First-principles data

Crystal & Case & Method & Remark & Surface stress along the 7.29 Å cell edge (tensile positive) [N/m] & Surface stress f$_{⊥}$ (perpendicular to the 7.29 Å cell edge, positive for tension) [N/m] & Shear surface stress along the 7.29 Å cell edge (absolute value) [N/m] \\
\hline
slab model of the monoclinic Hf$_{0.5}$Zr$_{0.5}$O$_{2}$ (111) surface (P21/c, free-standing, 5 cation layers) & layered Hf/Zr ordering, 4 adsorbed H$_{2}$O per face, 49 Å² surface cell & r²SCAN+rVV10 & not checked against measurements & 1.23 & -0.61 & 0.34 \\